1. 10H-ZnS (P63mc), -0.8% biaxial strain in the (10-10) plane: Stillinger-Weber (force field) energy relative to the unstrained cell 0.799 meV/atom, mean in-plane stress, positive in tension -0.843 GPa
2. Al2InN4Sc (P3m1): GGA-PBE lowest optical phonon at the zone centre (negative if imaginary) 84.02 cm⁻¹
3. C6GdRu12 (R-3m): PBE+U largest spin moment on one atom 6.890 μB
4. NaLiNb2O6 (R32): HSE06@PBE calculated smallest direct gap 4.311 eV